Calculations on single Sb atom on S-deficient freestanding monolayer GaS, one S atom removed from the top surface (as adsorbed, incident from above, supercell with 63 atoms in the sheet) with r2SCAN+rVV10 yield an energy of the highest occupied state referenced to the atom-side vacuum level of -6.18 eV and a LUMO energy relative to the vacuum level on the atom's side of -5.62 eV.
Calculations on one Ti atom on unsupported monolayer h-BN with a four-atom pore (one B and its three neighbours missing) (adsorbed state, 68-atom supercell of the sheet) with r2SCAN+rVV10 yield an energy of the highest occupied state referenced to the atom-side vacuum level of -3.23 eV and a LUMO energy relative to the vacuum level on the atom's side of -2.60 eV.
Calculations on one Ni atom on suspended single-layer 1H-MoTe2 with two vertically aligned Te vacancies, one per face (adsorbed state, 61-atom supercell of the sheet) with HSE06+rVV10 on r2SCAN+rVV10 geometries yield an energy of the highest occupied state referenced to the atom-side vacuum level of -5.23 eV and a LUMO energy relative to the vacuum level on the atom's side of -3.80 eV.
With HSE06+rVV10 on r2SCAN+rVV10 geometries, we obtain for Mg adatom on freestanding h-BN monolayer with one B vacancy and 3 O substituents on its rim (adsorbed state, 71-atom supercell of the sheet) an energy of the highest occupied state referenced to the atom-side vacuum level of -4.73 eV and a LUMO energy relative to the vacuum level on the atom's side of -1.24 eV.
Calculations on isolated Au atom on substrate-free 1H-MoSe2 single layer with two side-by-side through-thickness Se divacancies (adsorbed state, 77-atom supercell of the sheet) with HSE06+rVV10 on r2SCAN+rVV10 geometries yield an energy of the highest occupied state referenced to the atom-side vacuum level of -5.64 eV and a LUMO energy relative to the vacuum level on the atom's side of -4.82 eV.
Calculations on single Pt atom on Se-deficient freestanding monolayer GaSe, one Se atom removed from the top surface (as adsorbed, incident from above, supercell with 63 atoms in the sheet) with r2SCAN+rVV10 yield an energy of the highest occupied state referenced to the atom-side vacuum level of -6.03 eV and a LUMO energy relative to the vacuum level on the atom's side of -3.55 eV.
Calculations on Fe adatom on freestanding h-BN monolayer with one B vacancy and 3 O substituents on its rim (adsorbed state, 71-atom supercell of the sheet) with r2SCAN+rVV10 yield an energy of the highest occupied state referenced to the atom-side vacuum level of -3.15 eV and a LUMO energy relative to the vacuum level on the atom's side of -1.69 eV.
With HSE06+rVV10 on r2SCAN+rVV10 geometries, we obtain for one Ga adatom on free-standing monolayer 1H-MoS2 with a 21.8° pentagon-heptagon tilt boundary containing Mo-Mo bonds (adsorbed state, 120-atom supercell of the sheet) (remark: the cell has a second, opposite boundary; the spin state depends on the k-mesh) an energy of the highest occupied state referenced to the atom-side vacuum level of -5.77 eV and a LUMO energy relative to the vacuum level on the atom's side of -5.32 eV.
With r2SCAN+rVV10, we obtain for one Al atom on free-standing pristine monolayer 1T-HfS2 (where it lands, in a periodic sheet of 48 atoms) (remark: the spin state depends on the k-mesh) an energy of the highest occupied state referenced to the atom-side vacuum level of -5.00 eV and a LUMO energy relative to the vacuum level on the atom's side of -4.93 eV.
Calculations on lone Ca atom on a substrate-free h-BN monolayer having a single vacancy at an B site (adsorbed state, 71-atom supercell of the sheet) with r2SCAN+rVV10 yield an energy of the highest occupied state referenced to the atom-side vacuum level of -4.39 eV and a LUMO energy relative to the vacuum level on the atom's side of -3.90 eV.
With HSE06+rVV10 on r2SCAN+rVV10 geometries, we obtain for one Au atom on unsupported 1T-PtSe2 monolayer with one missing Pt atom (as adsorbed, incident from above, supercell with 47 atoms in the sheet) (remark: the spin state depends on the k-mesh) an energy of the highest occupied state referenced to the atom-side vacuum level of -5.28 eV and a LUMO energy relative to the vacuum level on the atom's side of -4.73 eV.
With r2SCAN+rVV10, we obtain for one Ga atom on free-standing monolayer 1T-PtS2 with one S vacancy in the upper face (where it lands from above, in a periodic sheet of 47 atoms) an energy of the highest occupied state referenced to the atom-side vacuum level of -5.68 eV and a LUMO energy relative to the vacuum level on the atom's side of -5.04 eV.